HSE06 ΔSCF on r2SCAN geometries gives Zr on Si's site next to interstitial K in α-quartz SiO2 (P3221) (charge +1, atom: K with 8 O at 2.43 to 2.96 Å and 5 Si at 2.99 to 3.13 Å, part of the defect) (remark: such values missed their lab check, which had only other elements) a K 2p BE shift referenced to the K_i defect with charge +1 of -0.11 eV.